First-principles data

hexagonal WHfSi2 in P-6m2, #187 | PBE | E_f: -0.22 eV atom⁻¹
Hf2NbN3 in I4/mmm | PBE | E_f: -1.44 eV atom⁻¹